We ran DFT (PBEsol) on an α-In2Se3-type monolayer of Ga2S3 at the transition state of uniform reversal with its dipole like the polar form's (the polar form is taken with its fourfold metal below and sixfold above, in an applied vertical field D/ε0, positive upward, atoms held fixed) (remark: not checked against measurements) and found that its total energy referenced to the polar configuration, both at -2 V/nm is 138.10 meV per 5-atom cell, its total energy referenced to the polar configuration, both at -1 V/nm is 129.01 meV per 5-atom cell, its total energy referenced to the polar configuration, both at -0.4 V/nm is 123.55 meV per 5-atom cell, its total energy referenced to the polar configuration, both at 0 V/nm is 119.91 meV per 5-atom cell, its total energy referenced to the polar configuration, both at 0.4 V/nm is 116.27 meV per 5-atom cell and its total energy referenced to the polar configuration, both at 1 V/nm is 110.81 meV per 5-atom cell.